Calculated properties

Formula & System & Theory & Remark & ΔE$_{sol}$ for host + monoclinic NbON → Nb-doped host + monoclinic ZrO$_{2}$ [eV per Nb] & Absolute difference in vacuum-level step between the doped and undoped films [eV] \\
\hline
free-standing (001) slab of monoclinic (P21/c) ZrO$_{2}$ with 6 cation layers & p(2×1), clean surfaces, 1 substitutional Nb at Zr sites with 1 N at O sites per 54 Å² cell, dopants in the middle of the film & PBEsol on r²SCAN+rVV10 geometries & not checked against measurements & 0.558 & 0.16 \\